{"formula": "AgHfS4Sc", "sg": "Imma, orthorhombic", "xc": "PET-OMAD-S (machine-learned potential)", "lowest zone-centre optic mode frequency (negative when imaginary) [cm^-1]": 53.46, "average lattice thermal conductivity at 300 K [W m-1 K-1]": 2.341, "isotopically pure lattice thermal conductivity κ_pure at 300 K, averaged over x, y and z [W m-1 K-1]": 2.348}
{"formula": "Al4Ru2Sc3Ti3", "sg": "I4/mmm, tetragonal", "xc": "HSE", "remark": "without LO-TO splitting", "ω_max(Γ) [cm^-1]": 368}
{"formula": "Cd2Zn3S2Te3", "sg": "R3m", "xc": "GGA-PBEsol", "mean atomic volume [A^3/atom]": 27}
{"formula": "CdHg4Se8Zn3", "sg": "R3m, rhombohedral", "xc": "Stillinger-Weber (force field)", "elastic stiffness coefficient c44 [GPa]": 18.78, "VRH Poisson's ratio": 0.323, "polycrystalline longitudinal sound velocity [km/s]": 3.561, "transverse acoustic velocity vT in polycrystalline form [km/s]": 1.822, "elastic Debye temperature θD [K]": 205.4}